Computed values

## CaRhSn [P4/nmm]
r2SCAN+rVV10 results
minimum Rh–Sn interatomic distance: 2.66 angstrom
minimum Ca–Rh interatomic distance: 3.10 angstrom

## C₆H₁₂Cl₂GeSe₂ (010) [Cmc2₁], H termination above GeCSe₂, from the bulk band edges
r2SCAN+rVV10 results
ionisation energy: 4.60 eV

## O6 S2 Sn1 [P2₁/c], hole self-trapping
r²SCAN results
polaron binding energy: 1.05 eV
energy level above the valence band maximum: 2.67 eV
distortion energy E_dist: 1.62 eV
hopping barrier: 0.49 eV

## gamma-Bi₂Sn₂O₇, neutral oxygen vacancy, Wyckoff position 8a at (0.12, 0.12, 0.12), O-rich limit
r²SCAN results
remark: Another defect let the crystal relax to a form that is 16 meV per atom lower, so the crystal is unstable at 0 K, and these numbers are for the undistorted form
defect formation energy: 3.29 eV

## ordered inverse spinel MgGa₂O₄ [P4₁22], nitrogen substitutional on oxygen, 8d: 0.26, 0.49, 0.99
r2SCAN with HSE06 band edges results
unpaired-spin count for q = +1: 2
unpaired-spin count for q = 0: 1
unpaired-spin count for q = -1: 0.00

## Cl6 Dy1 Na3 [P2₁/c], hole self-trapping
r2SCAN+rVV10 results
polaron binding energy: 1.20 eV
energy level above the valence band maximum: 2.98 eV
distortion energy E_dist: 1.78 eV

## Ba3 F3 N1 [P2₁/m], sulfur substitutional on fluorine, 2e site (0.65, 0.25, 0.61)
HSE results
remark: further charges may be stable
E(0/-) - E_VBM: 0.61 eV
E_CBM - E(0/-): 1.66 eV

## rutile MgF2 [P42/mnm], O on F's site
DD-RSH-CAM results
remark: further charges may be stable
E(3+/2+) - E_VBM: 3.26 eV
E_CBM - E(3+/2+): 10.98 eV
E(2+/+) - E_VBM: 3.79 eV
E_CBM - E(2+/+): 10.45 eV
E(+/0) - E_VBM: 4.02 eV
E_CBM - E(+/0): 10.22 eV

## Pt [Fm-3m], Cr migration by the vacancy mechanism, fcc, on Pt's site, paired with a vacancy of Pt
r²SCAN results
remark: In r2SCAN the guest polarises the host, so that the supercell has 14 Bohr magnetons at the lowest form, and 8 at the saddle
barrier to long-range migration in three dimensions: 1.28 eV
peak energy of the highest guest-atom jump: 1.12 eV
Q (diffusion): 1.82 eV
vacancy formation energy E_f: 0.58 eV
solute-vacancy binding energy (positive = attractive): 0.04 eV

## α-quartz SiO₂ [P3₂21], complex of sodium in an interstitial position and a zirconium substitutional on silicon
r²SCAN results
binding energy (Zr_Si[0] + Naᵢ[+] ⇌ (Zr_Si–Naᵢ)[+], energy released on pairing): 0.17 eV

## Ba2 Cr1 O4 [Pnma], neutral chromium vacancy, Cr-rich regime
r2SCAN+U results
defect formation energy: 6.55 eV

## As1 In1 Se3 [C2/m], nitrogen substitutional on selenium, Wyckoff site 4i, x = 0.43, y = 0, z = 0.81
r2SCAN+rVV10 with HSE06 band edges results
remark: further charges may be stable
unpaired-spin count for q = +2: 1
unpaired-spin count for q = 0: 1
unpaired-spin count for q = -1: 0.00

## In4GeSb2Te [I-42m], (001) surface, ending in half a plane of In over GeTe, from the bulk band edges
r2SCAN+rVV10 results
ionisation energy: 4.55 eV

## rutile GeO₂, germanium vacancy
HSE results
E(+/0) - E_VBM: 0.89 eV
E_CBM - E(+/0): 2.87 eV
E(0/3-) - E_VBM: 1.93 eV
E_CBM - E(0/3-): 1.82 eV
E(3-/4-) - E_VBM: 2.05 eV
E_CBM - E(3-/4-): 1.70 eV

## α-HIO₃ (101), O termination above O
r2SCAN+rVV10 results
surface energy: 0.34 J/m²

## alpha-Al₂O₃, complex of a lanthanum substitutional on aluminum and a carbon substitutional on aluminum
r²SCAN results
remark: C_Al–La_Al(-3) has rearranged away from the named sites; C_Al–La_Al(-4) has rearranged away from the named sites; the host may rearrange around C_Al–La_Al(-4); C_Al–La_Al(-4) may not be converged
E(3-/4-) - E_VBM: 5.72 eV

## Mn1 Ni1 O6 Y2 (10-1) [P2₁/c], O termination above O and O
r2SCAN+U results
site-projected magnetic moment of the outermost Mn atoms: 2.61 μB
site-projected magnetic moment of the outermost Ni atoms: 1.62 μB

## Ca1 Cu4 O8 Sr3 (001) [Pmmm], SrO termination above CuO, SrO, CuO and CaO and, on the other side, CuO termination above SrO, CuO and CaO
r²SCAN results
averaged surface energy E_surf: 1.19 J/m²
azimuthally averaged mean surface stress (tensile > 0): 2.4 N/m

## Y1 Zn12 (110) [I4/mmm], half a layer of Zn termination above 2 Zn and 2 Zn
r²SCAN results
work function φ: 4.42 eV

## beta-RbNdMo₂O₈, hydrogen in an interstitial position
HSE results
remark: 4f levels left out
E(+/0) - E_VBM: 3.82 eV
E_CBM - E(+/0): 1.31 eV
E(0/-) - E_VBM: 4.83 eV
E_CBM - E(0/-): 0.30 eV

## T-La2CuO4 [I4/mmm], (001) surface, ending in O over La, from the bulk band edges
r²SCAN results
CBM depth below vacuum: 3.29 eV

## Al2 As4 Ca3 (110) [C2/c], As termination above Al
r²SCAN results
displacement of surface arsenic atoms away from the middle of the slab: 0.18 angstrom

## Mg3ZnO4 [Cm]
r²SCAN results
heat of formation: -2.56 eV atom⁻¹

## O6 Si2 Ti1 [C2/c], manganese substitutional on titanium
r2SCAN with HSE06 band edges results
remark: further charges may be stable
E(-/2-) - E_VBM: 4.59 eV
E_CBM - E(-/2-): 0.63 eV